Computed values

CsKBr2F2 in I4mm
functional: r2SCAN+rVV10
ab-plane effective electron mass: 2.9 mₑ
electron effective mass along the c axis: 0.85 mₑ

CsH<sub>4</sub>LiN<sub>2</sub> in P6<sub>2</sub>22
functional: r²SCAN
ab-plane effective electron mass: 0.47 mₑ
electron effective mass along the c axis: 0.52 mₑ

CrVO<sub>4</sub> (chromium vanadium oxide) in P2<sub>1</sub>
functional: r2SCAN+U
b-axis electron effective mass: 2.5 mₑ
effective mass of electrons at an angle of 19° to the crystallographic c axis: 3.3 mₑ
electron effective mass m* along a direction tilted 19° from the reciprocal axis a*: 6.7 mₑ

BaCuPd<sub>2</sub>F<sub>8</sub> (barium copper palladium fluoride) in P-1
functional: r²SCAN
b-axis electron effective mass: 26 mₑ

CsNaHfO<sub>3</sub> (cesium sodium hafnium oxide) in Cmcm
functional: r²SCAN
b-axis electron effective mass: 0.38 mₑ
electron effective mass along the a axis: 0.56 mₑ
electron effective mass along the c axis: 0.56 mₑ

Cs<sub>2</sub>BeTe<sub>2</sub> (cesium beryllium telluride) in Ibam
functional: r2SCAN+rVV10
electron effective mass along the c axis: 0.57 mₑ
b-axis electron effective mass: 0.74 mₑ
electron effective mass along the a axis: 0.84 mₑ

CsCd<sub>4</sub>P<sub>3</sub> (cesium cadmium phosphide) in P4/mmm
functional: r2SCAN+rVV10
ab-plane effective electron mass: 0.19 mₑ
electron effective mass along the c axis: 7.0 mₑ

CsMn<sub>2</sub>SnBr<sub>8</sub> (cesium manganese tin bromide) in P-3
functional: r2SCAN+U+rVV10
ab-plane effective electron mass: 0.51 mₑ
electron effective mass along the c axis: 0.26 mₑ